Q: What does HSE06 on r2SCAN+rVV10 geometries give for rock salt ZnO with Na on 4.17% of the cation sites and Al on 4.17% of the cation sites (stress-free, one quasi-random Zn44Na2Al2O48 cell) (remark: not checked against measurements)?
A: The VBM relative to wurtzite, aligned at the anions is 0.03 eV and the conduction band minimum relative to that of the wurtzite phase, anion-aligned is 0.28 eV.

Task: estimate the HSE06 on r2SCAN+rVV10 geometries result for Ca-Ge codoped zincblende GaN with 25% and 25% of the cations replaced, respectively (fully relaxed Ga24Ca12Ge12N48 supercell, one special quasi-random structure) (remark: not checked against measurements).
Answer: VBM relative to wurtzite, aligned at the anions 0.16 eV and conduction band minimum relative to that of the wurtzite phase, anion-aligned -0.01 eV

Task: estimate the HSE06 on r2SCAN+rVV10 geometries result for zinc blende ZnO with Co on 8.33% of the cation sites (stress-free, one quasi-random Zn44Co4O48 cell) (remark: not checked against measurements; an electronic state is unsure).
Answer: VBM relative to wurtzite, aligned at the anions -0.08 eV and conduction band minimum relative to that of the wurtzite phase, anion-aligned -0.11 eV

Task: estimate the HSE06 on r2SCAN+rVV10 geometries result for Li-In codoped zincblende ZnO with 16.7% and 16.7% of the cations replaced, respectively (fully relaxed Zn32Li8In8O48 supercell, one special quasi-random structure) (remark: not checked against measurements).
Answer: VBM relative to wurtzite, aligned at the anions -0.26 eV and conduction band minimum relative to that of the wurtzite phase, anion-aligned 0.00 eV

Q: What does HSE06 on r2SCAN+rVV10 geometries give for rock salt GaN with P on 2.08% of the anion sites (σ = 0, Ga48PN47 supercell) (remark: not checked against measurements)?
A: The VBM relative to wurtzite, aligned at the anions is 0.14 eV and the conduction band minimum relative to that of the wurtzite phase, anion-aligned is -1.39 eV.

Q: What does HSE06 on r2SCAN+rVV10 geometries give for Na-In codoped zincblende ZnO with 16.7% and 16.7% of the cations replaced, respectively (fully relaxed Zn32Na8In8O48 supercell, one special quasi-random structure) (remark: not checked against measurements)?
A: The VBM relative to wurtzite, aligned at the anions is -0.30 eV and the conduction band minimum relative to that of the wurtzite phase, anion-aligned is 0.01 eV.

Q: What does HSE06 on r2SCAN+rVV10 geometries give for Si/C co-substituted zinc-blende Al0.67Sc0.33N with cation-site Si and anion-site C fractions of 8.33% and 8.33% respectively (fully relaxed Al28Sc16Si4C4N44 supercell, one special quasi-random structure) (remark: not checked against measurements)?
A: The VBM relative to wurtzite, aligned at the anions is -0.05 eV and the conduction band minimum relative to that of the wurtzite phase, anion-aligned is -0.47 eV.

Task: estimate the HSE06 on r2SCAN+rVV10 geometries result for ZnO in the NaCl (B1) structure containing 16.7% lithium and 16.7% scandium on the metal sites (fully relaxed Zn32Li8Sc8O48 supercell, one special quasi-random structure) (remark: not checked against measurements).
Answer: VBM relative to wurtzite, aligned at the anions -0.13 eV and conduction band minimum relative to that of the wurtzite phase, anion-aligned 0.57 eV